[DD-PBE0 on HSE06 geometries] wurtzite aluminum nitride, Ag on the Al site (AgAl), charge 0, spin 1, about C1 symmetry, nucleus: Al with 4 N at 1.87 to 1.89 Å, 1.87 Å from the atom with the most spin, the higher in axial coupling's size of 2 such (remark: the isotropic part lacks core polarization): a_iso(²⁷Al) = -10.3 MHz, b(²⁷Al) = (A∥ − A_iso)/2 = 0.50 MHz